* SiHMe3 adsorbed on bare monoclinic ZrO2(-111), coverage 0.75 per nm², reacted: split into SiC3H9 (on O) and H (on Zr), 1 Si-H bond opened: rev-vdW-DF2//r²SCAN+rVV10 (remark: not checked against measurements; other products may be lower) reactive adsorption energy from the gas (negative if exothermic) -1.15 eV
* ZnEt2 adsorbed on amorphous Al2O3 with 7.2 F per nm², coverage 0.45 per nm², reacted: split into ZnC2H5 (on O) and C2H5 (on Al), 1 Zn-C bond opened: r²SCAN+rVV10 (remark: not checked against measurements; one small patch, and a learned potential made the glass; the surface is metastable, as it has a lower form; other products may be lower) reactive adsorption energy from the gas (negative if exothermic) -1.70 eV